compound  symmetry  case  method  remark  result
zirconium disilicide  Cmcm  substitutional Pt on the Si site, Si 4c site with nearest-neighbor Si at 2.39 Å  DFT (PBEsol)  not checked against measurements  formation energy relative to the most stable Pt site in the extreme Zr-rich limit, where a native defect has zero formation energy 0.61 eV; formation energy relative to the most stable Pt site in the extreme Si-rich limit, where a native defect has zero formation energy 1.38 eV; relative formation energy of Pt (most stable site = 0) at chemical potentials midway between the two limits 0.61 eV
ruthenium monoaluminide  Pm-3m  substitutional Pt on the Al site  RPBE  not checked against measurements  formation energy relative to the most stable Pt site in the extreme Ru-rich limit, where a native defect has zero formation energy 1.02 eV; formation energy relative to the most stable Pt site in the extreme Al-rich limit, where a native defect has zero formation energy 3.10 eV; relative formation energy of Pt (most stable site = 0) at chemical potentials midway between the two limits 2.06 eV